| Crystal | Space group | System | Theory | Result |
|---|---|---|---|---|
| La2ZnPtO6 | R-3 | - | GGA-PBEsol | lowest optical phonon at the zone centre (negative if imaginary) 40.87 cm⁻¹; mean electronic relative permittivity 6.495; long-wavelength refractive index (mean over directions) 2.549; birefringence (extraordinary less ordinary index) -0.088 |
| AuPd2 | Immm, #71 | - | EAM (force field) | volume 15.5 Å³ per atom |
| ZnIr2Ti | P4/mmm, #123 | - | HSE | density of states within about 0.2 eV of the Fermi level 0.104 states/eV per atom |
| K3Na3SbAs2H3 | R3 | - | r²SCAN | formation energy -0.42 eV per atom |
| W2AlGaS8 | Cm | - | vdW-DF3-opt2 | volume 18.5 Å³ per atom |
| ZnAuCd2Ba | I4mm, #107 | - | rev-vdW-DF2 | computed band gap 0.00 eV |
| Ru4Sr2Si2AsP | Amm2, #38 | -3% [010] uniaxial strain | r²SCAN | lattice constant a 5.926 Å; lattice constant b 5.734 Å; lattice constant c 10.70 Å; density 6.774 g/cm³; mean distance to the nearest neighbour 2.506 Å; shortest distance from P to its first shell of neighbours 2.298 Å |
| Ga2AgCuBr8 | C2, #5 | - | PBEsol+D3(BJ) | formation energy -0.86 eV per atom |